DFT results

Hf₄CN₃ (C2/m), C2/m order with 38% unlike pairs; DFT (PBEsol); formation energy per atom -1.8 eV atom⁻¹